Calculations on Sn diffusing by the vacancy mechanism in cubic wolfram (Pm-3n) (W-site substitutional–vacancy pair, vacancy also on the W site) with RPBE on r²SCAN geometries (remark: the same calculation in r2SCAN missed its lab check on differences between solutes) yield a diffusion activation energy at the equilibrium vacancy concentration of 5.85 eV and an E_a for diffusion at constant c_v of 2.38 eV.

With HSE06 hybrid DFT, we obtain for a complex of P incorporated on the N sublattice and Mg incorporated on the Ga sublattice in wurtzite gallium mononitride (most stable geometry for each charge state) (remark: the pair may not be bound; not checked against measurements) a ΔV_rel (q = -1, E_F = E_V) of 16.7 Å3, a V_rel (q = -1, E_F = CBM) of 10.6 Å3, a dΔE_f/dε for (001) in-plane biaxial strain (positive in tension), q = -1, ε_F = 0 at the VBM of -329 meV/% and a first derivative of the defect formation energy with respect to tensile strain, [100] uniaxial stress, q = -1, Fermi level pinned at the top of the valence band of -112 meV/%.

Calculations on a single Rh adatom at a close-packed step of Nb(110) with transition-state theory on RPBE with PBEsol's prefactor (remark: the same calculation in r2SCAN+rVV10 missed its lab check on barriers; the slab's magnetism may be an artefact) yield a periphery-diffusion hopping rate per path along the foot of the step at 25 °C of 59000 s⁻¹, a periphery-diffusion hopping rate per path along the foot of the step at 100 °C of 1.9e+06 s⁻¹, a periphery-diffusion hopping rate per path along the foot of the step at 250 °C of 1e+08 s⁻¹ and a periphery-diffusion hopping rate per path along the foot of the step at 400 °C of 9.5e+08 s⁻¹.

With binary-encounter-Bethe (BEB) theory on G0W0 levels//ωB97X-D3(BJ), we obtain for gaseous HfH2F2 (name: difluorodihydridohafnium) (remark: not checked against measurements) a σ_max (total electron-impact ionization) of 7.23 Å² and an electron energy at which the ionization cross section peaks of 89 eV.

With r²SCAN+rVV10, we obtain for the reaction Br(g) → Br(surface) on rearranged form of bare C54-TiSi2(001), after adsorbing 15.3 Br per nm² (1.57 nm² cell) (remark: not checked against measurements; a lower structure may exist; a rebuilt layer, which a real surface needn't reach; r2SCAN+rVV10's magnetism here may be an artefact) a cumulative average reaction energy up to this coverage, starting from zero of -2.79 eV.

With r²SCAN on HSE06 geometries, we obtain for a complex of an O vacancy and Hf incorporated on the La sublattice in hexagonal lanthanum sesquioxide (charge -2, spin 3/2, on the O site with 4 La at a mean 2.39 Å, about C3v symmetry, nucleus: O with 4 La at 2.35 to 2.42 Å, 2.39 Å from the atom with the most spin, mean of 6 alike) (remark: the ground state is unsure; in a test radical the isotropic part was over 25% off the all-electron value) an isotropic hyperfine parameter a for ¹⁷O of -1.21 MHz and a ¹⁷O dipolar hyperfine coupling T (A∥ = a_iso + 2T) of -0.72 MHz.

Calculations on the reaction O-SiH2(NEt2)* + OH → O-SiH(NEt2)(OH)* + H (ligand's substitution by a radical; following O-H* + SiH2(NEt2)2 → O-SiH2(NEt2)* + HNEt2; the grafted Si is bonded to one O of the surface) on hydroxylated α-cristobalite SiO2(101) with 4.9 single silanols per nm² (1.63 nm² supercell) with ωB97M-V//r²SCAN+rVV10 (remark: not checked against measurements; includes a rearrangement after desorption) yield a product desorption energy of -0.42 eV.

With r²SCAN+rVV10, we obtain for the etch step (*N)2(*NH)SiF + F2(g) → (*N)2SiF2···*NHF (F2 adding across the Si-N back bond (to *NH)) on amorphous Si3N4 with F and NH surface densities of 4.3 and 4.3 nm⁻², respectively (at the Si initially bonded to F (1.59 Å) and three N (1.69, 1.80 and 1.84 Å), 1.16 nm² cell) (remark: one patch of a glass that a learned potential made; one site of one small amorphous model; the surface is metastable, as it has a lower form) a slab valence band maximum (VBM) including surface states, relative to vacuum, before reaction of -6.24 eV and a pre-reaction lowest unoccupied energy level of the slab with respect to vacuum of -2.20 eV.

With HSE06 hybrid DFT, we obtain for a complex of an interstitial Cu atom and Sc incorporated on the Hf sublattice in monoclinic hafnium(IV) oxide (charge -1, spin 1/2, about C1 symmetry, nucleus: O with 4 Hf at 2.12 to 2.30 Å, 2.9 Å from the atom with the most spin) (remark: this charge is never the stable one) an isotropic hyperfine parameter a for ¹⁷O of -14.9 MHz, a ¹⁷O dipolar hyperfine coupling T (A∥ = a_iso + 2T) of -7.50 MHz, a C_Q(¹⁷O) of -0.45 MHz, an asymmetry parameter of the electric-field-gradient (EFG) tensor of 0.50, a Voronoi spin population of the atom of 0.068 electrons and a s contribution to the site's PAW-sphere spin magnetisation of 0.002 electrons.

Calculations on an O atom (bonded to 1 In, 1 Ga and 1 Zn; 3.01 Å from the defect) at an O vacancy with one H 3.1 Å away (charge -1; as H on metal; the missing O was bonded to 1 Ga and 2 Zn; the metals nearest to the vacant site are Zn at 1.6 Å, Ga at 1.6 Å, Zn at 2.2 Å, Zn at 2.6 Å and In at 3.3 Å) in amorphous mixed oxide of indium, gallium and zinc in the atomic proportions 2:1:1 with HSE06 on r²SCAN geometries (remark: such values missed their lab check; a learned potential made the glass; the structure isn't a minimum in HSE06; it may ionize in a larger cell; metals trap two of the electrons, and in HSE06 such forms are almost never as stable as charge +1) yield a ¹⁷O quadrupole coupling C_Q (eQV_zz/h) of 4.28 MHz.

With r²SCAN+rVV10, we obtain for the band of the bend of OH bonded to Al (mixed with the Al-O stretch of OH bonded to Al; motion of the slab's own bonds; the higher in wavenumber of 2 such; one mode per cell) at the reacting site before the step O-H* + HfCl4 → O-HfCl3* + HCl on amorphous Al2O3 surface with 7.2 OH groups per nm² (1.1 nm² surface cell) (remark: not checked against measurements; one small patch, and a learned potential made the glass; other bonds also changed, which the equation doesn't show) a surface-normal component of the infrared intensity per cell of 2.7 km/mol.

With r2SCAN meta-GGA, we obtain for an In atom (bonded to 4 O and 2 H; to 5 O without the defect; 2.00 Å from the defect) at an O vacancy holding two H (charge 0; as two H on metals; the missing O was bonded to 2 In and 2 Zn; nearest metals Zn at 1.9 Å, In at 2.4 Å, Zn at 2.6 Å, In at 2.8 Å and Zn at 3.0 Å) in amorphous oxide of In and Zn in the atomic ratio 1:2 (remark: not checked against measurements; a learned potential made the glass; with the core hole its sign may differ) an In 1s binding energy shift without final-state effects, relative to the In average in the defect-free film of -0.06 eV and a defect-induced initial-state shift in the In 1s binding energy of the same atom of 0.06 eV.

Calculations on the reaction Al-O + H2 → Al-H + H-O of one molecule with one Al-O bond in amorphous-phase Zr2Al2O7 (averaged over 3 representative bonds) with rev-vdW-DF2 on r²SCAN+rVV10 geometries (remark: the same calculation in r2SCAN+rVV10 missed its lab check on reaction energies; a learned potential made the glass; the search is unsure in glasses with a metal; many such bonds gave no path; at some sites the attacked bond doesn't fully break) yield a reaction energy ΔE referenced to the isolated molecule and the bare glass, negative if favorable of 1.39 eV.

Calculations on the 12 O atoms (those within 4 Å of the defect) at interstitial H (charge -1; as H on metal; nearest metals In at 1.9 Å, In at 1.9 Å, Zn at 2.3 Å, In at 2.7 Å and Ga at 3.3 Å) in amorphous mixed oxide of indium, gallium and zinc in the atomic proportions 3:2:1 with r2SCAN meta-GGA (remark: not checked against measurements; a learned potential made the glass; usually not the lowest form at this charge; without the cell's charged background, about 0.2 eV higher per unit of positive charge) yield an average O 1s XPS binding-energy shift (initial-state approximation, referenced to the same atoms without the defect) of -0.06 eV.

With r²SCAN+rVV10 on rev-vdW-DF2 geometries, we obtain for an ordered monolayer of the amine C4H11N (R-NH2 → RNH2*, R = butyl) on bare MgO(100) (3.25 molecules per nm², 2 per cell) (remark: this kind of calculation missed its lab check; such changes were mostly too negative) a ΔΦ (vacuum level shift, no band bending) of -1.10 eV.

Calculations on a Ga atom (bonded to 5 O; 3.92 Å from the defect) at interstitial H (charge -1; as a hydroxyl; nearest metals Ga at 2.5 Å, Zn at 2.7 Å, In at 2.7 Å, Ga at 3.0 Å and In at 3.0 Å) in amorphous In-Ga-Zn oxide (In:Ga:Zn = 1:4:1) with HSE06 on r²SCAN geometries (remark: such values missed their lab check; a learned potential made the glass; it may ionize in a larger cell; metals trap two of the electrons, and in HSE06 such forms are almost never as stable as charge +1; includes a lasting rearrangement of the glass) yield a NQCC C_Q for Ga-71 of -19.4 MHz.

With r²SCAN+rVV10, we obtain for the reaction Al-O + NH3 → Al-NH2 + H-O of one molecule with one Al-O bond in amorphous-phase LaAlO3 (at one 1.78 Å bond picked for a low transition state and for a low product, with the attacked Al bonded to 4 O, and the leaving O to 3 Al and 1 La at angles of 91°, 92° and 175° to the bond, at the transition state) (remark: a learned potential made the glass; other bonds change too) an imaginary normal-mode frequency with the remainder of the glass matrix immobilized of 298 cm^-1, an internuclear distance r between the attacked aluminum and the leaving oxygen of 2.30 angstrom, an interatomic distance from the attacked Al center to the N of the reacting molecule of 1.90 angstrom, a distance between the N of the molecule and the transferred H of 1.39 angstrom and a separation between the departing oxygen and the hydrogen being transferred of 1.12 angstrom.

With rev-vdW-DF2, we obtain for cyclo[C(CH3)(NCH3)N(CH3)SiH] adsorbed on Ni/Si-terminated NiSi(010) (axes b < a < c) (remark: some starts fell apart, so it may be short-lived) a q_ads (Bader) of -0.96 e, an adsorbate-induced work function change, one adsorbate per 1.16 nm² of -1.04 eV and a highest harmonic vibrational frequency of the adsorbate of 3057 cm^-1.

Calculations on germanium on the arsenic sublattice at the B-core 90° Shockley partial dislocation in cubic boron monoarsenide (F-43m) (Burgers vector 1/6⟨112⟩, line along ⟨110⟩, glide plane (111), core structure: glide set, with the double-period reconstruction, one defect per 13.5 Å of line) with HSE06 on r²SCAN geometries (remark: the same calculation in r2SCAN missed its lab check in Si; includes the potential of a charged line, which depends on the cell) yield a segregation energy to the dislocation with E_F at VBM + 0.13 eV, sign chosen so that positive means attraction of 0.04 eV and a segregation energy to the dislocation with E_F at VBM + 0.98 eV, sign chosen so that positive means attraction of -0.10 eV.

With transition-state theory with Eckart tunneling on ωB97M-V//ωB97X-D3(BJ), we obtain for the gas-phase oxygen transfer Rh(Me-amd)(CO)2 + N2O → RhO(Me-amd)(CO)2 + N2 (Me-amd: N,N'-dimethylacetamidinate) (remark: this method missed its lab check on rates; part of the path wasn't followed, so the barrier may be higher; a far lower saddle may exist) a common logarithm of the limiting high-pressure reaction probability per collision at 100 °C of -28.3, a common logarithm of the limiting high-pressure reaction probability per collision at 200 °C of -23.1, a common logarithm of the limiting high-pressure reaction probability per collision at 300 °C of -19.7 and a common logarithm of the limiting high-pressure reaction probability per collision at 400 °C of -17.2.

Calculations on solid Bi2(Et)4 (molecular solid crystallizing in P21/c, primitive cell containing 2 formula units) with rev-vdW-DF2 yield a mass density of 2.951 g/cc, a lattice constant along the unique axis of 7.164 angstrom and a lowest zone-centre optical phonon wavenumber of 20 cm^-1.

Calculations on a complex of Ti incorporated on the Mo sublattice and C incorporated on the S sublattice in 2H-moly disulfide (2H polytype, at the measured lattice, charge 0, Cs symmetry, local vibrational mode: the 3rd highest of 3) with r2SCAN meta-GGA (remark: may lie within the host's longitudinal optical band) yield a harmonic isotope shift ν(¹³C) − ν(¹²C) for substitution of the defect C atom of -10.9 cm^-1 and a ⁴⁸Ti→⁴⁶Ti isotope shift of the harmonic frequency at one Ti atom 2.06 Å from the defect's C of 1.7 cm^-1.

Calculations on the SiH2(SiH3)-H cluster (silicon model) with its Si-H bond oxidized by H2O2 and F⁻ in aqueous solution (microsolvated by 3 additional waters, 1 M etchant with its components preassociated, oxidation via a stepwise route) with ωB97M-V/C-PCM//B3LYP-D4 (remark: this method missed its lab check; the change with temperature is unreliable) yield a log10 of the Eyring rate constant per bond (s⁻¹) at 80 °C and 1 M preassociated etchant of -6.9.

Calculations on gaseous Y(allyl)3 (name: tris(allyl)yttrium) with ωB97M-V//ωB97X-D3(BJ) yield a carbon 2p content of the orbital vacated by vertical electron removal of 93 % and an RMS radius of the orbital vacated by vertical ionization of 2.6 angstrom.